DFT-r2SCAN gives an isolated 0.71 nm thick (111) slab of Al3Sc [Pm-3m, No. 221] (3 atomic layers thick, top surface covered by an ordered oxygen overlayer at 3.5 atoms nm⁻², T = 300 K, current ∥ [10-1], from atomic-sphere projections) a relative contribution of adsorbed oxygen to the ballistic conductance of 3.2 %, a fraction of the ballistic conductance carried by layer 1 from the top (Al/Sc) of 30.3 %, a fraction of the ballistic conductance carried by layer 2 from the top (Al/Sc) of 35.6 % and a fraction of the ballistic conductance carried by layer 3 from the top (Al/Sc) of 30.9 %.

r2SCAN with HSE06 band edges predicts that interstitial Fe in zinc-blende GaAs [F-43m] (in the growth that favours it most, with chemical potentials relative to the elements of 0 eV for Fe) (remark: a lower state may be missing; not checked against measurements) has an energy of formation for net charge +2 with the electron chemical potential at the VBM of 1.59 eV, an energy of formation for net charge +1 with the electron chemical potential at the VBM of 1.73 eV, an energy of formation for net charge 0 with the electron chemical potential at the VBM of 2.75 eV, an energy of formation for net charge -1 with the electron chemical potential at the VBM of 5.02 eV and an E_form (E_F at midgap) of 2.40 eV.

PBE0-D3(BJ) gives gaseous PtBr4 (remark: a ground state's spin is unsure) a dipole moment of 0.00 D, a highest occupied molecular orbital (HOMO) energy of -7.92 eV, a theoretical E_gap (HOMO-LUMO) of 1.83 eV, a zero-point vibrational energy of 8.8 kJ mol⁻¹, a molar entropy under standard conditions of pressure, 298 K of 414 J/(mol K) and a harmonic vibrational frequency of the most intense IR band of 281 cm-1.

DFT-r2SCAN gives a Ga atom (neighbours O at 1.82, 1.85, 1.89 and 1.90 Å; nearest metal In at 3.02 Å; 4.72 Å from the defect) at an O vacancy (charge +1; the missing O was bonded to 2 In and 1 Zn; nearest metals In at 2.1 Å, Zn at 2.5 Å, In at 2.5 Å, Ga at 3.1 Å and Ga at 3.6 Å) in InGaZnO4 in a low-density amorphous state at 4.75 g/cm³ (remark: not checked against measurements; a learned potential made the glass; this method's Ga and In couplings were 30 to 70% too small in two measured radicals; the isotropic part lacks core polarization; this form is never the stable one in HSE06) an A_iso(⁶⁹Ga) of 57.6 MHz, a ⁶⁹Ga hyperfine tensor eigenvalue closest to zero of 55.3 MHz, an intermediate-magnitude principal value of the ⁶⁹Ga hyperfine tensor of 55.9 MHz and a largest-magnitude principal value of the ⁶⁹Ga hyperfine tensor of 61.5 MHz.

ωB97M(2)//PBE0-D3(BJ) predicts that the gas-phase reaction TeEtCl → TeCl + Et (remark: spin-orbit coupling is treated only roughly) has a reaction enthalpy for bond cleavage at 298 K of 222.0 kJ mol⁻¹.

HSE06 + Boltzmann transport with a constant mean free path gives OsAl [Pm-3m, No. 221] (r²SCAN geometry) (remark: the same calculation in r2SCAN missed its lab check) an ordinary Hall coefficient for ω_cτ ≪ 1 at 295 K (R_H < 0 for electrons) of 1.36 ×10⁻¹⁰ m³/C.

r2SCAN+rVV10 predicts that a free-standing (110) film of 8 cation layers cut from polar orthorhombic (Pca21) ZrO2 (polar axis c, with 1 × (O replaced by 2 Cl) on each face per 37 Å² cell) (remark: the same calculation in HSE06 missed its lab check; the k-mesh can miss a band edge) has an ionisation potential from the bulk valence band maximum averaged over the two faces of 8.78 eV.

harmonic transition-state theory on RPBE//rev-vdW-DF2 gives the reaction Ir(MeCp)(chd)* → Ir(MeCp)* + chd* on Ir(111) (chd: 1,3-cyclohexadiene) (remark: the path may rise further; only an estimate, as no saddle converged) a log10 of the backward rate constant in site⁻¹ s⁻¹ at 300 °C and unit coverages of -20.7 and a log10 of the reaction probability per gas-surface collision at 300 °C of -22.9.

DFT-HSE06 predicts that interstitial N in zinc-blende GaP [F-43m] (remark: a lower state may be missing; this method missed its lab check) has an ε(1+/0) − E_v of 0.45 eV, an E_c − ε(1+/0) of 1.81 eV, an ε(0/1-) − E_v of 1.44 eV and an E_c − ε(0/1-) of 0.82 eV.

r2SCAN+rVV10 predicts that Ge-substituted wurtzite GaN (cation-site fraction 6.25%) with compensating cation vacancies (cation-site fraction 2.08%) (zero external stress, random alloy modelled by one Ga44Ge3N48 SQS) (remark: not checked against measurements) has a c-axis longitudinal acoustic velocity with piezoelectric stiffening of 8.05 km s⁻¹.

RPBE//rev-vdW-DF2 gives CH2CHCHCO* + O* → CHCHCHCO* + OH* on Rh(211) an activation barrier from reactants adsorbed at infinite separation of 1.62 eV.

ωB97M-V/SMD//B3LYP-D4 gives the aqueous cleavage of the Si-N bond of Si(NHSiH3)(OH)2-NHSiH3 (a cluster model of silicon nitride) by HF with H3O⁺ (3 further explicit waters, etchant at 1 mol/L, its parts already together, associative path) (remark: this method missed its lab check) a complexation free energy at 25 °C (reactant complex minus separated reactants) of 5.9 kJ mol⁻¹, a Gibbs free energy of the first transition state (Si-F bond formation) relative to the separated reactants at 25 °C of 27.3 kJ mol⁻¹, a Gibbs free energy of the first intermediate (adduct) relative to the separated reactants at 25 °C of -21.5 kJ mol⁻¹, a relative Gibbs energy of TS2 (hydrogen transfer, 25 °C, separated reactants as zero) of -0.9 kJ mol⁻¹, a Gibbs free energy of the second intermediate (adduct) relative to the separated reactants at 25 °C of -48.2 kJ mol⁻¹ and a free energy of the product complex with respect to the isolated reactants at 25 °C of -67.9 kJ mol⁻¹.

DFT-PBEsol predicts that a single oxygen atom on the (111) face of palladium has a d_min(adatom–Pd) at the saddle point of the lowest-energy hopping path of 1.91 Å, a saddle-point height over the outermost atom of the clean surface, lowest-energy hopping path of 1.29 Å, a Bader charge at the saddle point for the most favorable hop of -0.67 e and an absolute Hirshfeld spin moment of the adatom at the saddle point of the easiest hop of 0.00 Bohr magnetons.

harmonic transition-state theory on rev-vdW-DF2 gives surface decomposition of SiHBr* to SiBr* + H* on the Si termination of TiSi2(111) in the C54 phase (remark: this method missed its lab check on barriers) a log10 of the rate constant of the forward reaction in s⁻¹ at 200 °C of 8.3, a log10 of the rate constant of the forward reaction in s⁻¹ at 300 °C of 9.1, a log10 of the rate constant of the forward reaction in s⁻¹ at 400 °C of 9.7 and a log10 of the backward rate constant in site⁻¹ s⁻¹ at 300 °C and unit coverages of 9.4.

r2SCAN+rVV10 predicts that a top La atom (originally bonded to 9 F) carrying 3 Br (the surface has 3 F fewer) on LaF3(0001) facet (1.33 nm² slab cell) has a net Bader charge on the La atom of 2.30 e, a Σq_Bader over the ligands of -2.11 e, an outward atomic displacement of La of 0.01 Å, a minimum La-surface bond length of 2.41 Å and a number of surface bonds retained by the La atom of 7.

one-shot HSE06 on r2SCAN+rVV10 orbitals and geometries predicts that a freestanding (101)-oriented rutile TiO2 (P42/mnm) film 6 cation layers thick (biaxial strain ε = +2%, bare surfaces) (remark: not checked against measurements; these methods wrongly put other TiO2 phases below rutile) has an energy relative to the bulk rutile (P42/mnm) phase without strain of 313.3 meV per cation and an energy of the equally strained crystal that it was cut from relative to the bulk rutile (P42/mnm) phase without strain of 34.0 meV per cation.

RPBE-D3//r2SCAN+rVV10 gives SiH3(NMe2) adsorbed on bare wurtzite ZnO(10-10) (adsorbed without dissociation, 0.75/nm²) (remark: not checked against measurements; at best metastable, as a reacted form is lower in r2SCAN+rVV10) an E_ad (negative values indicate attraction to the surface) of -1.45 eV.

DFT-r2SCAN predicts that Ni on Ga's site in wurtzite GaN [P63mc] (in its lowest form at each charge) (remark: not checked against measurements) has a relaxation volume in charge state 0 of -0.7 Å³, a formation energy sensitivity to equibiaxial tensile strain in the (001) plane for the defect with charge 0, ∂E_form/∂ε of 15 meV/% and a strain derivative of the defect formation energy under uniaxial tension along [100], charge state 0 of 5 meV/%.

optB88-vdW//rev-vdW-DF2 predicts that the reaction cyclo[CH(SiCl)CHCHCHCH]* → cyclo[CH(Si)CHCHCHCH]* + Cl* on Si-terminated hexagonal MoSi2(10-11) (remark: the same calculation in rev-vdW-DF2 missed its lab check) has an activation energy from the adsorbed reactant of 0.32 eV.

ωB97M-V//r2SCAN+rVV10 gives the reaction [C3H4F3S]* + MoO2Cl2 → Cl* + [C3H4F3S]MoO2Cl at a full inhibitor layer of CF3C2H4SH (bound by CF3C2H4SH + OH* → C3H4SF3* + H2O; 2.7 per nm²) on amorphous Al2O3 with 7.2 OH/nm² (in-plane cell area 1.11 nm²) (remark: not checked against measurements; one patch of a glass that a learned potential made; the slab has a lower form) a reaction energy between isolated reactants and isolated products of 0.08 eV.

transition-state theory on rev-vdW-DF2//r2SCAN+rVV10 predicts that the reaction SiHCl* → Si* + HCl(g) (elimination from an adsorbed fragment; the group's Cl leaves with one of its own H atoms) bridging neighbouring atoms of two dimers in one row (Ge and Ge) on germanium monolayer on silicon (001)-(2×1), hydrogen-passivated away from the reaction site (in-plane supercell area 2.36 nm²) (remark: not checked against measurements) has a log10 of the rate constant in s⁻¹ at 400 °C of -4.3, a log10 of the rate constant in s⁻¹ at 600 °C of -0.1, a log10 of the rate constant in s⁻¹ at 800 °C of 2.6 and a log10 of the rate constant in s⁻¹ at 1000 °C of 4.4.

ωB97M-V/C-PCM//B3LYP-D4 predicts that the aqueous oxidation of the Si-H bond of Si(GeH3)3-H (a cluster model of SiGe) by peracetic acid (3 further explicit waters, etchant at 1 mol/L, one-step oxidation) (remark: this method missed its lab check; B3LYP-D4 and ωB97M-V disagree, so the saddle may be misplaced; probably too high, as this functional overestimates saddles with a long O-O bond) has a Δ‡G at 25 °C (greatest increase from the reactants or any preceding local minimum) of 157.2 kJ mol⁻¹ and a log10(k_Eyring/s⁻¹) per bond at 25 °C with 1 mol/L etchant of -14.7.

DFT-PBEsol predicts that TlMo3Te3 [P63/m] (r2SCAN structure) (remark: without dispersion, so weakly bound layers or chains may lie too far apart; its Fermi surface is small, so slight doping could change this greatly) has an average Fermi velocity of 6.06 ×10⁵ m/s.

harmonic transition-state theory on optB88-vdW//rev-vdW-DF2 predicts that the reaction RhF5* → RhF4* + F* on Al/Rh-terminated RhAl(110) (remark: the same calculation in rev-vdW-DF2 missed its lab check on barriers) has a log10 of the rate constant of the forward reaction in s⁻¹ at 200 °C of 12.3, a log10 of the rate constant of the forward reaction in s⁻¹ at 300 °C of 12.4, a log10 of the rate constant of the forward reaction in s⁻¹ at 400 °C of 12.4 and a log10 of the backward rate constant in site⁻¹ s⁻¹ at 300 °C and unit coverages of -1.8.